[r2SCAN+U, quasi-harmonic to first order] BeMnAl2O6 (space group P-1): average linear thermal expansion coefficient at room temperature (r2SCAN+U) = 6.0 ×10⁻⁶ K⁻¹, linear expansion coefficient α averaged over 300–1000 K using r2SCAN with a Hubbard U correction = 8.2 ×10⁻⁶ K⁻¹, mode-averaged Gruneisen parameter ⟨γ⟩ at room temperature calculated with r²SCAN+U = 1.30, isochoric thermal pressure coefficient γV at room temperature from r2SCAN with a Hubbard U correction = 3.94 MPa/K
[r2SCAN+U, quasi-harmonic to first order] NiHfCl6 (space group R-3): average linear thermal expansion coefficient at room temperature (r2SCAN+U) = 21.0 ×10⁻⁶ K⁻¹, mode-averaged Gruneisen parameter ⟨γ⟩ at room temperature calculated with r²SCAN+U = 1.06, isochoric thermal pressure coefficient γV at room temperature from r2SCAN with a Hubbard U correction = 1.77 MPa/K, thermal expansion coefficient along the a axis at room temperature (r2SCAN+U) = 24.8 ×10⁻⁶ K⁻¹, αb at room temperature from r2SCAN+U = 24.8 ×10⁻⁶ K⁻¹, αc (300 K, r²SCAN+U) = 13.6 ×10⁻⁶ K⁻¹
[r2SCAN+U, quasi-harmonic to first order] cubic Cl4 Li2 Mn1 (space group Fd-3m, no. 227): average linear thermal expansion coefficient at room temperature (r2SCAN+U) = 30.8 ×10⁻⁶ K⁻¹, mode-averaged Gruneisen parameter ⟨γ⟩ at room temperature calculated with r²SCAN+U = 1.59
[r2SCAN+U, quasi-harmonic to first order] alpha-manganous sulfate: average linear thermal expansion coefficient at room temperature (r2SCAN+U) = 11.1 ×10⁻⁶ K⁻¹, linear expansion coefficient α averaged over 300–1000 K using r2SCAN with a Hubbard U correction = 12.4 ×10⁻⁶ K⁻¹, mode-averaged Gruneisen parameter ⟨γ⟩ at room temperature calculated with r²SCAN+U = 0.92
[r2SCAN+U, quasi-harmonic to first order] trigonal Li2 Mn1 O6 Te1 (space group P-31c, no. 163): average linear thermal expansion coefficient at room temperature (r2SCAN+U) = 12.0 ×10⁻⁶ K⁻¹, linear expansion coefficient α averaged over 300–1000 K using r2SCAN with a Hubbard U correction = 14.3 ×10⁻⁶ K⁻¹, mode-averaged Gruneisen parameter ⟨γ⟩ at room temperature calculated with r²SCAN+U = 0.92
[r2SCAN+U, quasi-harmonic to first order] tetragonal Mn1 O6 U2 (space group P4_2/mnm, no. 136): average linear thermal expansion coefficient at room temperature (r2SCAN+U) = 4.9 ×10⁻⁶ K⁻¹, linear expansion coefficient α averaged over 300–1000 K using r2SCAN with a Hubbard U correction = 5.8 ×10⁻⁶ K⁻¹, mode-averaged Gruneisen parameter ⟨γ⟩ at room temperature calculated with r²SCAN+U = 0.79
[r2SCAN+U, quasi-harmonic to first order] rhombohedral Al1 B2 Cr1 O6 (space group R-3, no. 148): average linear thermal expansion coefficient at room temperature (r2SCAN+U) = 5.0 ×10⁻⁶ K⁻¹, linear expansion coefficient α averaged over 300–1000 K using r2SCAN with a Hubbard U correction = 6.8 ×10⁻⁶ K⁻¹, mode-averaged Gruneisen parameter ⟨γ⟩ at room temperature calculated with r²SCAN+U = 1.10
[r2SCAN+U, quasi-harmonic to first order] NaNiBO3 (space group P213): average linear thermal expansion coefficient at room temperature (r2SCAN+U) = 19.1 ×10⁻⁶ K⁻¹, mode-averaged Gruneisen parameter ⟨γ⟩ at room temperature calculated with r²SCAN+U = 1.41, isochoric thermal pressure coefficient γV at room temperature from r2SCAN with a Hubbard U correction = 3.63 MPa/K